First-principles data

Q: What does rev-vdW-DF2//r2SCAN+rVV10 give for the etch step (*Ge)2(*GeH)SiH + HCl(g) → (*Ge)2SiHCl + *GeH2 (HCl breaking the Si-Ge dimer bond; Ge in place of three of the site's Si neighbours) on Si(100)-(2×1):H with one H on each dimer atom (1.18 nm^2 surface supercell) (remark: r2SCAN+rVV10 missed its lab check on barriers)?
A: The ΔE‡ relative to the adsorbed state is 1.19 eV, the transition-state energy relative to the separated reactants is 1.07 eV, the reverse activation energy is 1.84 eV and the Ea,overall (largest rise from any state to a later one) is 1.19 eV.

Task: estimate the ωB97M-V//r2SCAN+rVV10 with a CCSD(T) cluster correction result for the reaction O-ZrCl3* + H2O + H2O → O-ZrCl2(OH)* + HCl + H2O (co-reactant's ligand exchange; following O-H* + ZrCl4 → O-ZrCl3* + HCl; the grafted Zr is bonded to one O and one OH of the surface) on α-cristobalite SiO2(101) with single silanols (one OH per surface Si) at 4.9 per nm² (periodic surface cell, 1.63 nm²) (remark: r2SCAN+rVV10 missed its lab check on barriers).
Answer: transition-state energy relative to the adsorbed state 1.48 eV, transition-state energy relative to the separated reactants -0.29 eV, backward barrier from the adsorbed products 0.25 eV and overall energy barrier including desorption (largest rise from any state to a later one) 2.01 eV

Task: estimate the rev-vdW-DF2//r2SCAN+rVV10 result for the reaction SiMe3(NEt2) → C7H18NSi* + H* (by C-H scission; SiMe3(NEt2) = (diethylamino)trimethylsilane) on bare Mo(110) (1.12 nm² cell) (remark: r2SCAN+rVV10 missed its lab check on barriers).
Answer: ΔE‡ (from the adsorbed state) 0.39 eV and transition-state energy relative to the separated reactants -0.56 eV

Task: estimate the rev-vdW-DF2//r2SCAN+rVV10 result for the reaction triazole → C2H2N3* + H* (by N-H scission; triazole = 1,2,4-triazole) on bare W(110) (1.13 nm² cell) (remark: r2SCAN+rVV10 missed its lab check on barriers).
Answer: ΔE‡ (from the adsorbed state) 1.17 eV and transition-state energy relative to the separated reactants -1.01 eV

Q: What does RPBE//r2SCAN+rVV10 give for the reaction GeH4(g) → GeH3* + H* (dissociative adsorption; GeH3 goes to the Ga atom and H to the N atom) at two bonded surface atoms (bare Ga and bare N) on GaN(11-20) (clean surface) (slab area 1.14 nm² per cell) (remark: r2SCAN+rVV10 missed its lab check on barriers)?
A: The transition-state energy above the adsorbed reactants is 0.74 eV, the transition-state energy relative to the separated reactants is 0.90 eV, the reverse activation energy is 1.88 eV and the overall ΔE‡ (greatest rise from any state to any that follows it) is 0.90 eV.

Q: What does ωB97M-V//r2SCAN+rVV10 give for the reaction N-H* + Si(nPr)(OMe)3 → N-Si(nPr)(OMe)2* + MeOH (first ligand exchange) on β-Si3N4(0001) with 6.0 NH2 and 6.0 NH per nm² (1.50 nm² cell) (remark: r2SCAN+rVV10 missed its lab check on barriers; a higher saddle may lie on the way)?
A: The transition-state energy relative to the adsorbed state is 1.21 eV, the transition-state energy relative to the separated reactants is 0.40 eV, the backward barrier from the adsorbed products is 0.97 eV and the overall energy barrier including desorption (largest rise from any state to a later one) is 1.21 eV.

Task: estimate the RPBE//r2SCAN+rVV10 result for the reaction GeCl2(g) + Cl* → GeCl3* (insertion in a surface bond) at a surface Ge atom next to Si on Cl/Si(001)-(2×1) surface (slab area 2.36 nm² per cell) (remark: not checked against measurements).
Answer: transition-state energy above the adsorbed reactants 1.11 eV, transition-state energy relative to the separated reactants 1.26 eV, reverse activation energy 0.61 eV and overall ΔE‡ (greatest rise from any state to any that follows it) 1.26 eV

Task: estimate the RPBE//r2SCAN+rVV10 result for the reaction SiHCl3(g) → SiHCl2* + Cl* (dissociative adsorption) at the two atoms of one dimer (bare Si and bare Si) on otherwise H-covered Si(001)-2×1, with one Ga atom just under the site (2.36 nm² cell) (remark: r2SCAN+rVV10 missed its lab check on barriers).
Answer: transition-state energy relative to the adsorbed state 0.46 eV, transition-state energy relative to the separated reactants 0.73 eV, reverse activation energy 1.79 eV and Ea,overall (largest energy increase from any state to a later one) 0.73 eV

Q: What does rev-vdW-DF2 on r2SCAN+rVV10 geometries give for the reaction Si-F + H2O → Si-OH + HF of one molecule with one Si-F bond in FSG dielectric (SiOF) with [F] = 7 at.% (Si36F8O68) (reaction at the bond whose TS lies lowest of those examined) (remark: barely checked against measurements; the glass is a bond-switching model; probably about 0.2 eV too low, to judge by coupled cluster on molecules)?
A: The ΔE‡ relative to the molecule's lowest minimum beside the bond is 0.34 eV.

Q: What does RPBE//r2SCAN+rVV10 give for the etch step NF3(g) → F (on 1 Si) + NF2 (near the surface, with no covalent bond to it) (NF3 breaking its N-F bond) on Si-Co-Si trilayer termination of clean CoSi2(111) (1.10 nm^2 surface supercell) (remark: not checked against measurements; the path was followed in a higher electronic state)?
A: The ΔE‡ relative to the adsorbed state is 0.22 eV, the transition-state energy relative to the separated reactants is 0.29 eV, the reverse activation energy is 2.05 eV and the Ea,overall (largest rise from any state to a later one) is 0.29 eV.

Task: estimate the HSE06-D3(BJ)//r2SCAN+rVV10 result for the reaction C3H9Si* + H2O → C3H10OSi + H* at a full inhibitor layer of hexamethyldisilazane (bound by SiMe3(NHSiMe3) + H* → SiC3H9* + SiC3H11N; 2.5 per nm²) on a-HfO2 (6.7 OH/nm²) (simulation cell cross-section 1.19 nm²) (remark: r2SCAN+rVV10 missed its lab check on layers' densities and losses; one patch of a glass that a learned potential made).
Answer: ΔE‡ (from the adsorbed state) 2.09 eV, transition-state energy relative to the separated reactants 1.21 eV, energy change of reaction from isolated reactants to adsorbed products -0.29 eV, ΔEr for non-interacting reactants going to non-interacting products 0.58 eV and gaseous product desorption energy 0.87 eV

Q: What does HSE06-D3(BJ)//r2SCAN+rVV10 give for the ligand transfer F* + AlH(CH3)2 → H* + AlF(CH3)2, which hands H to a top Ga atom (originally bonded to 3 F and 2 O) on fluorinated β-Ga2O3(010), with 11.6 F per nm² (1.37 nm² cell) (remark: r2SCAN+rVV10 missed its lab check on barriers; a lower path may exist; the surface is metastable, as it has a lower form)?
A: The ΔE‡ relative to the adsorbed state is 0.47 eV, the transition-state energy relative to the separated reactants is -2.29 eV, the backward barrier from the adsorbed product state is 0.14 eV and the overall barrier including desorption (largest rise from any state to a later one) is 1.46 eV.

Q: What does HSE06-D3(BJ)//r2SCAN+rVV10 give for the etch step *Al + *OH + HCl(g) → *Al-Cl + H2O(g) (HCl turning OH into H2O; once the site has reacted with 1 HCl) on adsorbate-free α-Al2O3(0001) (1.37 nm^2 surface supercell) (remark: not checked against measurements; a barrierless path may exist; the barrier may be largely the molecule's release from another site)?
A: The ΔE‡ relative to the adsorbed state is 0.69 eV, the transition-state energy relative to the separated reactants is -0.25 eV, the backward barrier from the adsorbed product state is 0.64 eV and the overall barrier including desorption (largest rise from any state to a later one) is 1.52 eV.

Task: estimate the r2SCAN+rVV10 result for the reaction Ge2H6 → GeH3* + GeH3* on Ge(100)-(2×1):H with one H per dimer atom (simulation cell cross-section 1.28 nm²) (remark: this method missed its lab check on barriers).
Answer: ΔE‡ (from the adsorbed state) 2.46 eV and transition-state energy relative to the separated reactants 2.08 eV

Task: estimate the rev-vdW-DF2//r2SCAN+rVV10 result for the etch step *CuCl + *Cl → CuCl2(g) (the Cu is an adatom, and takes Cl from the terrace) on Cu(111) with 4.6 Cl per nm² on its terrace (0.88 nm² cell) (remark: not checked against measurements).
Answer: activation energy 0.12 eV and backward barrier from the adsorbed product state 0.47 eV

Task: estimate the rev-vdW-DF2//r2SCAN+rVV10 result for the reaction FC6H4NH2 → C6H5FN* + H* (by C-H scission) on bare Ru(0001) (1.01 nm² cell) (remark: r2SCAN+rVV10 missed its lab check on barriers).
Answer: ΔE‡ (from the adsorbed state) 0.88 eV and transition-state energy relative to the separated reactants -2.02 eV